* tetragonal ReY2O5 (space group No. 87): r2SCAN shifted to the HSE06 gap refractive index at 589 nm (across c) 2.47, refractive index at 589 nm (along c) 2.66
* tetragonal SnNi9Zr2 (space group No. 123): r²SCAN elastic constant (C11) 281 GPa, elastic constant (C12) 136 GPa, elastic constant (C13) 143 GPa, elastic constant (C33) 274 GPa, elastic constant (C44) 111 GPa, elastic constant (C66) 107 GPa
* orthorhombic PdCa2BaO5 (space group No. 71): r²SCAN permittivity at 633 nm (ε1) 4.4, permittivity at 633 nm (ε2) 1.3
* orthorhombic Co2NbSc2 (space group No. 71): r²SCAN volume 16.9 Å³/atom